* LiRh (P-6m2), -2% biaxial strain in the (0001) plane: PBEsol+SOC (remark: doubtful) D(E) averaged from about 0.2 eV below to about 0.2 eV above E$_{F}$ 0.711 states/eV per atom
* W$_{2}$ZrS$_{6}$ (P3m1): rSCAN (remark: doubtful) D(E) averaged from about 0.2 eV below to about 0.2 eV above E$_{F}$ 0.121 states/eV per atom
* B$_{3}$AlP$_{3}$Sb (Amm2): GGA-PBE D(E) averaged from about 0.2 eV below to about 0.2 eV above E$_{F}$ 0.166 states/eV per atom, arithmetic mean of the Voigt and Reuss shear moduli 58.47 GPa, Hill-averaged Young's modulus 146.1 GPa, Poisson's ratio (Voigt–Reuss–Hill average) 0.250, hardness (Vickers, empirical estimate) 8.829 GPa, v$_{L}$ (polycrystal) 6.853 km/s
* Y$_{2}$RhZn (P4/mmm), -1.5% equibiaxial strain in (001): WC D(E) averaged from about 0.2 eV below to about 0.2 eV above E$_{F}$ 0.682 states/eV per atom, strain energy E$_{s}$ 3.724 meV/atom, ⟨σ$_{∥}$⟩ (tension positive) -1.845 GPa
* OsIrSe$_{4}$ (P2/m), P = 2 GPa: rVV10 D(E) averaged from about 0.2 eV below to about 0.2 eV above E$_{F}$ 0.963 states/eV per atom
* C15 CaAl2 (Fd-3m): GGA-PBE D(E) averaged from about 0.2 eV below to about 0.2 eV above E$_{F}$ 0.474 states/eV per atom
* InBC (P$\bar{6}$m2): LDA (remark: doubtful) D(E) averaged from about 0.2 eV below to about 0.2 eV above E$_{F}$ 0.274 states/eV per atom
* Ta$_{2}$NbCN$_{2}$ (P3m1): GGA-PBE D(E) averaged from about 0.2 eV below to about 0.2 eV above E$_{F}$ 0.397 states/eV per atom
* Sr$_{2}$NbTiO$_{6}$ (P4/mmm): r²SCAN D(E) averaged from about 0.2 eV below to about 0.2 eV above E$_{F}$ 0.186 states/eV per atom
* InAuSb$_{2}$ (P3m1): LDA (VWN) D(E) averaged from about 0.2 eV below to about 0.2 eV above E$_{F}$ 0.548 states/eV per atom, Fermi velocity averaged over the Fermi surface 6.270 10⁵ m/s
* zirconium monoarsenide (Fm$\bar{3}$m): r²SCAN D(E) averaged from about 0.2 eV below to about 0.2 eV above E$_{F}$ 0.495 states/eV per atom, Fermi velocity averaged over the Fermi surface 7.487 10⁵ m/s
* theta-tantalum nitride: TPSS D(E) averaged from about 0.2 eV below to about 0.2 eV above E$_{F}$ 0.034 states/eV per atom
* HfZrN$_{2}$ (P$\bar{6}$m2): WC D(E) averaged from about 0.2 eV below to about 0.2 eV above E$_{F}$ 0.259 states/eV per atom, Fermi velocity averaged over the Fermi surface 4.795 10⁵ m/s
* GeTiCSn (P3m1): r²SCAN D(E) averaged from about 0.2 eV below to about 0.2 eV above E$_{F}$ 0.671 states/eV per atom
* TaNbAsP (Imm2), +3% equibiaxial strain in (010): GGA-PBE (remark: doubtful) D(E) averaged from about 0.2 eV below to about 0.2 eV above E$_{F}$ 0.146 states/eV per atom
* niggliite (PtSn), -1% [1$\bar{1}$00] uniaxial strain: GGA-PBEsol D(E) averaged from about 0.2 eV below to about 0.2 eV above E$_{F}$ 0.365 states/eV per atom, Fermi velocity averaged over the Fermi surface 9.651 10⁵ m/s, strain energy E$_{s}$ 0.415 meV/atom, uniaxial stress σ (positive in tension) -0.725 GPa